crystal, space group, functional, remark, ΔHf [eV per atom]
orthorhombic Cs2TaOBr3Cl2, Fmm2, LDA, -, -2.17
trigonal AlSnSe3, P-31m, r2SCAN+D3(BJ), -, -0.57
HfNb3O6, R-3, LDA, -, -2.98
Hf2InN, R-3m, MACE-MPA-0 (machine-learned potential), -, -1.03
monoclinic BiSbSTeSe, Cm, HSE06+D3(BJ), -, -0.29
tetragonal La3O4Br, P4/mmm, PBEsol, -, -3.31
cubic Ti2WNi, Fm-3m, LDA, -, -0.21
InB4P5, R3m, AM05, doubtful: it includes the strain energy of another functional's geometry, -0.20
tetragonal LaPtGe, I41md, revTPSS, doubtful: it includes the strain energy of another functional's geometry, -1.07
tetragonal CrFe5Ir2N2, I4/mmm, PBEsol, doubtful, -0.15
Sb2SSeTe, P21/m, r2SCAN+D3(BJ), -, -0.23
tetragonal Na2InNbO4, I-42m, RPA@r2SCAN, -, -2.06